[HSEsol] beta-Zn3(PO4)2 in P21/c: formation energy = -2.12 eV/atom; vs expt.: Zn3(PO4)2 (phase not stated): formation enthalpy -2899.5 kJ/mol (298 K)
[HSE06+D3] calcium scandium selenide CaSc2Se4 in R-3m: formation energy = -2.02 eV/atom
[r²SCAN+rVV10] intermetallic Ti3Cu2ZnGa6 in P4/mmm: formation energy = -0.43 eV/atom
[r2SCAN meta-GGA] barium lead selenide BaPbSe2 in Fd-3m: formation energy = -1.51 eV/atom
[HSE06 hybrid DFT] ordered Rb0.5Li0.5ScO2 in P63/mmc: formation energy = -2.91 eV/atom
[r²SCAN+rVV10] ZnGaS2Cl in P-3m1: formation energy = -0.88 eV/atom
[HSE06 hybrid DFT] Zn2PtO4 in P21/m: formation energy = -1.10 eV/atom
[r2SCAN meta-GGA] thorium nitride Th13N14 in P-1: formation energy = -1.73 eV/atom